DFT results

When triclinic Zn(HF)2(AsF6)2 [P-1] is calculated with r2SCAN+rVV10, the nearest neighbours (H–F) is 0.97 Å, the nearest neighbours (As–F) is 1.69 Å and the nearest neighbours (Zn–F) is 2.00 Å.

We ran r2SCAN+U on tetragonal Tl2Ba2Ca3Cu4O12 [I4/mmm] and found that its formation energy is -1.87 eV per atom.